DFT results

We ran ωB97X-D3(BJ) on the gas-phase protolysis MnCp2 + CH3C(O)OH → Mn(CH3C(O)O)Cp + CpH and found that its length of the new manganese–oxygen bond in the first reaction product is 2.13 Å, its Mn–O Mayer bond order in the first product (new bond) is 0.91, its Mn Hirshfeld charge (first product) is 0.46 e, its d(H–C) of the new bond in the second product is 1.11 Å and its BO_Mayer(H–C) of the new bond in product 2 is 0.92.